{"compound": "CH₃CH₂OH* → CH₃CHOH* + H*, Ru(0001), 3.1 Me-amd nm⁻² precoverage", "system": "1.59 nm² cell, Me-amd: N,N'-dimethylacetamidinate", "method": "harmonic transition-state theory on RPBE//rev-vdW-DF2", "base-10 logarithm of the per-site reverse rate constant in s⁻¹ at 300 °C and unit coverages": 9.1, "log10(sr) at 300 °C, with sr the reactive sticking coefficient without blocking by the layer": -24.7}
{"compound": "the reaction SiH4* → SiH3* + H* on Co/Si-terminated CoSi(100) precovered with 1.9 (Cp) per nm²", "system": "1.56 nm² cell", "method": "RPBE//rev-vdW-DF2", "remark": "not checked against measurements", "ΔE_rxn (species adsorbed separately) [eV]": -0.19}
{"compound": "volume diffusion of Re in BCC W", "method": "RPBE", "remark": "the same calculation in r2SCAN missed its lab check", "activation energy of diffusion, Ea, with any defect formation energy included [eV]": 4.67}
{"compound": "initially clean Mo(100) with 10.1 S atoms added per nm²", "system": "recoil ejection of S from the surface, kick along the outward normal to the S atom, which has 4 S-Mo bonds to the surface and is outermost, 0.79 nm² cell at 0 K, one trajectory after a recoil of 5.7 eV", "method": "r2SCAN molecular dynamics", "S rise (t = 9.22 fs) [Å]": 0.52, "S rise (t = 20.33 fs) [Å]": 1.05, "S rise (t = 35.26 fs) [Å]": 1.58, "S rise (t = 52.57 fs) [Å]": 2.01, "S rise (t = 77.73 fs) [Å]": 2.51, "S rise (t = 111.7 fs) [Å]": 3.05}
{"compound": "oxygen vacancy near the HfO₂/Ge(001) interface", "system": "0.4 Å into the amorphous HfO2 from interface 1, the upper (001) face of Ge against HfO2, total charge +2, reaction: H in the O vacancy + H on a nearby anion → the vacancy + H2", "method": "HISS + transition-state theory with a kT/h prefactor", "remark": "one path at one site in one model; not checked against measurements", "log10(k_forward [s⁻¹]), ZPE included, at 125 °C": -7.5, "log10(k_forward [s⁻¹]), ZPE included, at 400 °C": 1.1}
{"compound": "the reaction Si3H8* → SiH3SiHSiH3* + H* on Si-terminated NbSi2(10-12) precovered with 7.8 CH3 per nm²", "system": "1.53 nm² cell", "method": "optB88-vdW//rev-vdW-DF2", "remark": "the same calculation in rev-vdW-DF2 missed its lab check on clean surfaces' barriers; the barrier may be too high, as the path starts above the reactants' lowest state; the surface itself rearranges; the layer rearranges into a higher form than its reference, and a lower one may exist; may include a further rebuilding of the surface; it binds differently on the clean surface", "TS energy shift, covered minus clean surface, gas-referenced [eV]": 1.84}
{"compound": "SiO₂(101) (α-cristobalite, 4.9 single silanols/nm²)", "system": "reaction B-O-H* + GaMe3 → B-O-GaMe2* + CH4 (next cycle's ligand exchange; following O-H* + BCl3 → O-BCl2* + HCl and then O-BCl2* + H2O → O-BCl(OH)* + HCl and then O-BCl(OH)* + H2O → O-B(OH)2* + HCl; the grafted B is bonded to one O of the surface), 1.63 nm² cell", "method": "transition-state theory on RPBE//r2SCAN+rVV10", "remark": "r2SCAN+rVV10 missed its lab check on barriers", "base-10 logarithm of the forward reaction rate (s⁻¹ per vacant site) for the gaseous reactant at 1 Torr and 100 °C": -10.4, "base-10 logarithm of the forward reaction rate (s⁻¹ per vacant site) for the gaseous reactant at 1 Torr and 200 °C": -8.2, "base-10 logarithm of the forward reaction rate (s⁻¹ per vacant site) for the gaseous reactant at 1 Torr and 300 °C": -6.8, "base-10 logarithm of the forward reaction rate (s⁻¹ per vacant site) for the gaseous reactant at 1 Torr and 400 °C": -5.7}
{"compound": "one adsorbed Pd atom at a B-type step (triangular, {111}-like step face) on Pd(111)", "method": "RPBE", "remark": "the same calculation in r2SCAN+rVV10 missed its lab check on barriers; the slab's magnetism may be an artefact", "hopping activation energy on the upper side of the step, on the terrace [eV]": 0.111, "energy barrier for hops parallel to the step, at its lower edge [eV]": 0.395, "energy barrier for an adatom at the upper step edge to hop down to the lower terrace [eV]": 0.518, "EES (hopping), descent saddle relative to terrace saddle [eV]": 0.429, "step-descent barrier by exchange, from the upper step edge [eV]": 0.272, "Ehrlich–Schwöbel barrier via atomic exchange (saddle-point energy at the step minus that on the terrace) [eV]": 0.183}
{"compound": "adsorbate-free GaN(101̄0) with one Sc incorporated in the top layer at the closest like site not bonded to the reaction center", "system": "reaction Ga(CH3)3(g) → Ga(CH3)2* + CH3* (dissociative adsorption; Ga(CH3)2 goes to the N atom and CH3 to the Ga atom) at two bonded surface atoms (bare Ga and bare N), 1.32 nm² cell", "method": "transition-state theory on HSE06-D3(BJ)//r2SCAN+rVV10", "remark": "r2SCAN+rVV10 missed its lab check on barriers", "log₁₀ of the first-order rate constant for reaction from the adsorbed state, in s⁻¹, at 700 °C": 12.0, "log₁₀ of the first-order rate constant for reaction from the adsorbed state, in s⁻¹, at 900 °C": 12.1, "log₁₀ of the first-order rate constant for reaction from the adsorbed state, in s⁻¹, at 1100 °C": 12.1}
{"compound": "Ag3Sn", "space_group": "Pmmn", "system": "D0a structure, axes b < c < a, in shear on (001) along [010], other stresses relaxed", "method": "PBEsol", "remark": "not checked against measurements", "engineering shear strain γ at the ideal shear strength [%]": 12}
{"compound": "bilayer of BiTeI (Te-Bi-I from the bottom) on BiTeI (I-Bi-Te from the bottom) in AcB BaC stacking", "system": "sites lettered from the bottom, anions in capitals", "method": "optB86b-vdW", "remark": "not checked against measurements; sensitive to the choice of valence shells", "relative energy with respect to AcB CbA stacking [meV per unit cell]": 102.58, "interlayer distance between facing atomic planes [Å]": 3.954}
{"compound": "copper", "space_group": "Fm3̄m, no. 225", "system": "solute Bi on the (100) surface, unreconstructed, with the step along [011], on the vicinal (9 -1 1) surface with terraces 11.4 Å wide, one Bi per 7.6 Å of step", "method": "PBEsol", "remark": "the same calculation in r2SCAN+rVV10 missed its lab check", "terrace-to-step segregation energy (lowest-energy site on each, positive for enrichment at steps) [eV]": 0.16, "ΔE_step per unit step length (Bi, terrace → step) [meV/Å]": -22, "log₁₀(θ_step/θ_terrace) for the most favorable step and terrace sites in the dilute Boltzmann limit at 25 °C": 2.8, "log₁₀(θ_step/θ_terrace) for the most favorable step and terrace sites in the dilute Boltzmann limit at 200 °C": 1.7, "log₁₀(θ_step/θ_terrace) for the most favorable step and terrace sites in the dilute Boltzmann limit at 400 °C": 1.2}
{"compound": "interstitial H near the interface of Al2SiO5 on GaN(0001)", "system": "1.8 Å into the GaN from interface 1, the Ga face, (0001), of GaN against Al2SiO5, bonded to 1 N at charge +1, bonded to 1 Ga at charge -1", "method": "HSE06", "remark": "one site in one model; its depth differs with its charge; this method missed its lab check; includes rebonding", "configuration coordinate displacement ΔQ for the +1/-1 transition [amu^½ Å]": 11.5}
{"compound": "ordered Hf₀.₅Zr₀.₅O₂", "space_group": "Pc, no. 7", "system": "Ti atom occupying a Hf lattice site neighboring a Ga atom occupying a Hf lattice site, polar orthorhombic phase, Hf and Zr in alternate (001) planes, charge 0, spin 1/2, about C1 symmetry, nucleus: Zr with 7 O at 2.03 to 2.29 Å, 3.53 Å from the atom with the most spin", "method": "HSE06", "remark": "hardly checked against measurements for such a metal; a lower, rearranged state exists; the isotropic part is numerically unsure by about 3 MHz; the isotropic part lacks core polarization", "smallest-magnitude principal value of the ⁹¹Zr hyperfine tensor [MHz]": 4.07, "zirconium-91 principal hyperfine coupling (intermediate in magnitude) [MHz]": 5.45, "largest-magnitude principal value of the ⁹¹Zr hyperfine tensor [MHz]": 5.60}
{"compound": "diffusion of the pair of substitutional Pd and a vacancy on Ni sites along the Σ5 (310)[001] symmetric tilt grain boundary in CsCl-type NiAl", "method": "PBEsol", "remark": "not checked against measurements", "segregation energy relative to the same defect in bulk NiAl (negative = favourable) [eV]": -0.77}
{"compound": "diamond cubic silicon", "space_group": "Fd3̄m, no. 227", "system": "Mn interstitial neighboring a substitutional Ga impurity, charge +1, spin 5/2, about C3v symmetry, nucleus: Ga with 4 Si at 2.33 to 2.49 Å and 1 Mn at 2.47 Å, part of the defect, 2.47 Å from the atom with the most spin", "method": "DD-PBE0 on HSE06 geometries", "remark": "the isotropic part lacks core polarization", "gallium-69 contact hyperfine constant [MHz]": -14.3, "Ga-69 dipolar hyperfine constant A_dip (A∥ = A_iso + 2A_dip) [MHz]": -3.38}